First-principles data

[r2SCAN+SOC] MgHf4S8 (C2/m), substitutional bromine impurity at the sulfur site (site 2 of 3), 1/16 substitution: mean density of states in a window of roughly ±0.4 eV centred on EF = 0.352 states/eV per atom
[GGA-PBEsol] RuIr2Co (I-4m2), neutral missing iridium atom (site 1 of 2), relative to the pure elements, supercell of 32 atoms (remark: doubtful: the cells may be in different spin or electronic states, so their differences needn't come from the stated change): defect formation energy = 3.0 eV
[SevenNet-0 (machine-learned potential)] HfNbTi3C5 (I4mm), (110) surface, 8.8 Å film: surface energy = 1.7 J/m2
[PET-OMat-S+D3(BJ) (machine-learned potential)] Ga4Al3As7 (C2), neutral missing arsenic atom (site 4 of 4), relative to the pure elements, supercell of 56 atoms: defect formation energy = 3.3 eV